r2SCAN meta-GGA predicts that a Sn substitutional on Al (Sn<sub>Al</sub>) (4-fold site) in SrAl (#63) (1 out of 16) has a density of states within about 0.4 eV of the Fermi level of 0.701 states/eV per atom. HSE06 hybrid DFT gives an Al substitutional on Si (Al<sub>Si</sub>) in SrCu<sub>3</sub>Si<sub>2</sub> (#194) (1 out of 12) a density of states within about 0.4 eV of the Fermi level of 0.317 states/eV per atom. SG4 predicts that a neutral Al-on-Ti antisite in TiMoAlN (P-3m1) (32-atom cell) has a density of states within about 0.4 eV of the Fermi level of 0.612 states/eV per atom. HSE06 hybrid DFT gives V<sub>2</sub>PdCu (#123) a density of states within about 0.4 eV of the Fermi level of 0.622 states/eV per atom. HSE06 hybrid DFT gives a neutral Si-site vacancy (V<sub>Si</sub>) (site 3 of 8) in Si<sub>2</sub>CGe (#6) (32-site supercell) a density of states within about 0.4 eV of the Fermi level of 0.151 states/eV per atom. GGA-PBEsol gives a neutral interstitial O atom (O<sub>i</sub>) in Pt<sub>5</sub>S<sub>5</sub>Se<sub>4</sub>Te (#156) (45-site supercell) a density of states within about 0.4 eV of the Fermi level of 0.253 states/eV per atom. r2SCAN-L gives a Ti substitutional on Hf (Ti<sub>Hf</sub>) in CaHfIr (#129) (1 out of 8) a density of states within about 0.4 eV of the Fermi level of 0.900 states/eV per atom. GGA-PBEsol predicts that strontium molybdate(IV) (#74) has a density of states within about 0.4 eV of the Fermi level of 0.369 states/eV per atom.